Ti5AlPb2 (I4/mcm) was studied in r2SCAN, where its rigidity modulus equals 63 GPa and its modulus of elasticity in tension equals 157 GPa.